| Compound | System | Functional | Remark | Thermodynamic threshold (T = 0 K) [eV] |
|---|---|---|---|---|
| gas-phase dissociative ionization e⁻ + nPrSH → nPr⁺ (rearranged) + SH + 2 e⁻ | parent molecule: 1-propanethiol | CCSD(T)//ωB97X-D3(BJ) | not checked against measurements | 10.40 |
| gas-phase EI fragmentation pathway GaOF + e⁻ → GaF + O⁺ + 2e⁻ | - | PBE0-D3(BJ)//ωB97X-D3(BJ) | not checked against measurements | 16.52 |
| gas-phase dissociative ionization e⁻ + ZnCl(hfac) → ZnCl + hfac⁺ (rearranged) + 2 e⁻ | hfac: hexafluoroacetylacetonato | r2SCAN-D4//ωB97X-D3(BJ) | not checked against measurements | 14.27 |
| gas-phase ion-pair formation e⁻ + SiCl2(OiPr) → SiCl(OiPr)⁺ + Cl⁻ + e⁻ | - | CCSD(T)//ωB97X-D3(BJ) | not checked against measurements | 8.04 |
| the gas-phase ion-pair formation e⁻ + GaH2Br → GaHBr⁺ + H⁻ + e⁻ | - | ωB97M-V//ωB97X-D3(BJ) | not checked against measurements | 9.89 |
| the gas-phase dissociative ionization e⁻ + GeF(OH)2 → Ge(OH)2⁺ + F + 2 e⁻ | - | CCSD(T)//ωB97X-D3(BJ) | not checked against measurements | 12.88 |
| gas-phase dissociative ionization e⁻ + IrCp(CO)(NMe3) → IrCp(NMe3) + CO⁺ + 2 e⁻ | - | ωB97M-V//ωB97X-D3(BJ) | not checked against measurements | 16.92 |
| electron-impact ion-pair formation from gas-phase LaCl2(SH) yielding LaCl2⁺ and SH⁻ | - | ωB97M-V//ωB97X-D3(BJ) | not checked against measurements | 7.64 |
| gas-phase dissociative electron attachment e⁻ + Ta(vinyl)Cl4 → TaCl4 + C2H3⁻ | - | B2GP-PLYP-D3(BJ)//ωB97X-D3(BJ) | not checked against measurements | 2.27 |
| dissociative electron capture by gaseous MnO2Cl to give MnO2⁻ and atomic chlorine | - | ωB97M-V//ωB97X-D3(BJ) | not checked against measurements; unsure, as CCSD(T) disagrees; a ground state's spin is unsure | 0.58 |
| gas-phase dissociative ionization e⁻ + SiF3(OEt) → SiF3⁺ + OEt + 2 e⁻ | - | ωB97M-V//ωB97X-D3(BJ) | not checked against measurements; a structure keeps a stray imaginary mode | 14.39 |
| gas-phase dissociative electron attachment e⁻ + MoMeCl4 → MoMeCl3⁻ + Cl | - | PBE0-D3(BJ)//ωB97X-D3(BJ) | not checked against measurements | -0.13 |
| gas-phase dissociative ionization e⁻ + RhCp(cod) → Rh(cod) + Cp⁺ + 2 e⁻ | cod: 1,5-cyclooctadiene | r2SCAN-D4//ωB97X-D3(BJ) | not checked against measurements | 12.09 |
| the gas-phase ion-pair formation e⁻ + PH2(NMe2) → PH2⁻ + NMe2⁺ + e⁻ | - | CCSD(T)//ωB97X-D3(BJ) | not checked against measurements; a ground state's spin is unsure; the ion is taken intact, though it has a lower isomer | 10.53 |
| gas-phase dissociative ionization e⁻ + GeH2(NHMe2) → GeH2 + HNMe2⁺ + 2 e⁻ | - | r2SCAN-D4//ωB97X-D3(BJ) | not checked against measurements | 9.25 |
| the gas-phase dissociative electron attachment e⁻ + InMe(NMe2)2 → In(NMe2)2⁻ + CH3 | - | B2GP-PLYP-D3(BJ)//ωB97X-D3(BJ) | not checked against measurements | 0.59 |
| the gas-phase dissociative ionization e⁻ + BCl2(StBu) → BCl(StBu)⁺ + Cl + 2 e⁻ | - | ωB97M-V//ωB97X-D3(BJ) | not checked against measurements | 11.36 |
| gas-phase dissociative electron attachment e⁻ + Mo(MeCp)(CO)2 → Mo(CO)2⁻ + MeCp | - | PBE0-D3(BJ)//ωB97X-D3(BJ) | not checked against measurements | 3.00 |
| the gas-phase dissociative ionization e⁻ + LuOCl → LuCl⁺ + O + 2 e⁻ | - | PBE0-D3(BJ)//ωB97X-D3(BJ) | not checked against measurements | 12.51 |
| gas-phase dissociative ionization e⁻ + SiH3(OiPr) → SiH2(OiPr)⁺ + H + 2 e⁻ | - | ωB97M-V//ωB97X-D3(BJ) | not checked against measurements | 10.60 |
| the gas-phase ion-pair formation e⁻ + Rh(allyl) → Rh⁺ + allyl⁻ + e⁻ | - | r2SCAN-D4//ωB97X-D3(BJ) | not checked against measurements; an atom's spin-orbit lowering may be too small | 10.36 |
| gas-phase ion-pair formation e⁻ + GaMe2(OCH2CF3) → GaMe2⁺ + OCH2CF3⁻ + e⁻ | - | PBE0-D3(BJ)//ωB97X-D3(BJ) | not checked against measurements | 7.68 |
| gas-phase dissociative ionization e⁻ + Rh(MeCp)(cod) → Rh(MeCp)⁺ + cod + 2 e⁻ | cod: 1,5-cyclooctadiene | ωB97M-V//ωB97X-D3(BJ) | not checked against measurements | 9.76 |
| gas-phase dissociative ionization e⁻ + SiH2(NHMe2) → SiH(NHMe2) + H⁺ + 2 e⁻ | - | ωB97M-V//ωB97X-D3(BJ) | not checked against measurements | 16.84 |
| dissociative electron capture by gaseous CHClBr to give CClBr⁻ and atomic hydrogen | - | ωB97M-V//ωB97X-D3(BJ) | not checked against measurements | 1.96 |
| gas-phase EI fragmentation pathway InOCl + e⁻ → InO + Cl⁺ + 2e⁻ | - | PBE0-D3(BJ)//ωB97X-D3(BJ) | not checked against measurements | 16.11 |
| gas-phase dissociative electron attachment e⁻ + AlH(NMe2) → AlH + NMe2⁻ | - | PBE0-D3(BJ)//ωB97X-D3(BJ) | not checked against measurements | 2.12 |
| the gas-phase dissociative electron attachment e⁻ + Cu(OMe)2 → Cu(OMe)⁻ + OCH3 | - | B2GP-PLYP-D3(BJ)//ωB97X-D3(BJ) | not checked against measurements; the double hybrid and the other functionals disagree | 0.81 |
| gas-phase DEA process e⁻ + Rh(PF3) → Rh + PF3⁻ | - | CCSD(T)//ωB97X-D3(BJ) | not checked against measurements; a ground state's spin is unsure; an atom's spin-orbit lowering may be too small | 2.68 |
| the gas-phase dissociative electron attachment e⁻ + Zr(CH2tBu)Cl3 → ZrCl3⁻ + CH2tBu | - | PBE0-D3(BJ)//ωB97X-D3(BJ) | not checked against measurements; a ground state's spin is unsure | 1.55 |
| gas-phase EI fragmentation pathway IrO2H2 + e⁻ → IrO2H + H⁺ + 2e⁻ | - | CCSD(T)//ωB97X-D3(BJ) | not checked against measurements; some of this molecule's thresholds have a large triples correction | 15.28 |
| dissociative electron capture by gaseous N2H to give NH⁻ and atomic nitrogen | parent molecule: diazenyl radical | B2GP-PLYP-D3(BJ)//ωB97X-D3(BJ) | not checked against measurements; the neutral has a lower form | 5.62 |